Simulation summary

formula, symmetry, system, method, remark, result
GeSi₃O₈, C2/m, -, LDA, -, conduction-band effective mass 0.49 m_0
MgLiP, Pnma, -, PBE, -, theoretical minimum vertical band gap 1.528 eV
Au4PbBi, F-43m, -, PBE, -, average DOS within approximately ±0.2 eV of the Fermi level 0.360 states/eV per atom
La4TiCAs4, P-6m2, at 6 GPa, PBE, doubtful, average DOS within approximately ±0.2 eV of the Fermi level 0.314 states/eV per atom
NiPtO4, -, "sheet, +1% biaxial strain in its plane", PBE, -, strain energy E_s 2.649 meV per atom; mean in-plane stress (σ_xx + σ_yy)/2 (negative in compression) 1.619 N/m
AlGaInP₃, P3m1, -, GW (G₀W₀@PBE), -, theoretical minimum vertical band gap 1.712 eV
LiNaAsPN₄, I-4, "+1.5% [001] uniaxial strain, lateral dimensions fixed", PBEsol, -, theoretical band gap E_g 3.82 eV
Mn₂SeTe, C222, uniaxial [001] strain of +2%, PBEsol, -, magnetic moment per atom 0.00 Bohr magnetons per atom